{"compound": "gaseous tris(dimethylamino)arsine (As(NMe2)3)", "system": "As atom (bonded to 3 N), free molecule", "method": "r2SCAN+rVV10", "min. As-N bond distance [Å]": 1.85, "maximum bond distance r_max(As–N) [Å]": 1.88}